Calculated properties

Compound; Symmetry; Case; Theory; Result
tetragonal SrIrIn5; P4/mmm, no. 123; (112) surface; r2SCAN meta-GGA; work function 3.69 eV
tetragonal ScWC2; I41/amd, no. 141; -; PBEsol with the coupling to phonons; Sommerfeld coefficient γ 4.06 mJ/(mol K²)
rhombohedral LaWN3; -; -; r2SCAN+D4; volume 12.8 Å³ per atom
cubic PdCu7; Fm-3m, no. 225; (331) surface; r2SCAN meta-GGA; surface energy 1.77 J/m²